crystal & case & functional & remark & harmonic wavenumber [1/cm] \\
\hline
α-cristobalite SiO2(101) with 4.9 single silanols per nm² & band of the antisymmetric Al-Cl stretch of Cl bonded to Al (mixed with the Al-O stretch of OH bonded to Al and Si; one mode per cell) at the reacting site after the step O-SiMe3* + AlCl3 → O-AlCl2* + SiMe3Cl (earlier: SiMe3(NMe2) binds at O-H and loses NMe2 as HNMe2), 1.6 nm² cell & PBEsol & such values missed their lab check in r2SCAN+rVV10; the product may have lower forms; less sure, as it couples to atoms that were held & 537 \\